DFT results

Within transition-state theory on r2SCAN+rVV10 (no better than guessing on published processes), the initial uptake of bis(ethylcyclopentadienyl)ruthenium after the inhibitor hexanethiol (100 Pa; a full layer wherever it stays) on bare Cu(111) vs. methylated a-SiO<sub>2</sub> as a SiOCH model (2.8 nm⁻² Si-CH<sub>3</sub>, 1.4 nm⁻² OH) (10 Pa precursor partial pressure) (remark: this method missed its lab check on sticking probabilities; first steps on ideal surfaces, not a film's selectivity; one patch of a glass that a learned potential made; the limits are for a further step that takes 1 s or no time; the slab may have a lower form; this approach missed its lab check on selectivity; uptake on Cu(111) is rough; uptake on SiOCH may be too high) is found to have a log10 uptake-rate ratio, Cu(111) over SiOCH, at 150 °C (lower bound) of -52.4 and an upper limit of the common logarithm of the uptake rate on Cu(111) divided by that on SiOCH, 150 °C of -48.4.